Computed values

Suzuki-type Na₆MgBr₈ / r2SCAN+rVV10 / energy of formation: -1.78 eV/atom
Cs2Si2S5 in C2/c / r2SCAN+rVV10 / energy of formation: -1.21 eV/atom
CaAuGa₅ in P4/mmm, No. 123 / r²SCAN / energy of formation: -0.26 eV/atom
Ca₃Ce₂TiP₆ in C2/m, No. 12 / r²SCAN / energy of formation: -1.40 eV/atom
Ag(O₂)₂F in C2/m, No. 12 / r2SCAN+rVV10 / energy of formation: -0.37 eV/atom
W₂Co₃Pt₄ in C2/m, No. 12 / r²SCAN / energy of formation: -0.15 eV/atom
Tl₃Tb₂ErSe₆ in C2/m, No. 12 / r2SCAN+rVV10 / energy of formation: -1.61 eV/atom
Hf6FeIn2 in P-62m / r²SCAN / energy of formation: -0.19 eV/atom
Zr₄Zn₃In in P4/mmm, No. 123 / r²SCAN / energy of formation: -0.32 eV/atom
NiMn₂S₄ in Fd-3m, No. 227 / r²SCAN / energy of formation: -0.82 eV/atom
Ba₈Rh₃Au in R-3m, No. 166 / r2SCAN+rVV10 / energy of formation: -0.27 eV/atom
Li₈PoO₆ in R-3, No. 148 / r²SCAN / energy of formation: -1.83 eV/atom
LaPt₂Cu₃ in Cmmm, No. 65 / r²SCAN / energy of formation: -0.63 eV/atom
RbPbLaCl₆ in P-31c, No. 163 / r2SCAN+rVV10 / energy of formation: -2.20 eV/atom
SrPd₉Ga₂ in I4₁/amd, No. 141 / r²SCAN / energy of formation: -0.53 eV/atom
SrAu2ZnSi in I-4m2 / r²SCAN / energy of formation: -0.52 eV/atom